Simulation summary

Calculations on Al2In4ScYN8 (space group No. 42) with DFT (r2SCAN) (remark: doubtful: the cell and its end members may not have kept one structure) yield an energy of mixing from ScIn2AlN4 and YIn2AlN4 in the Pmm2 structure of 3.008 meV/atom.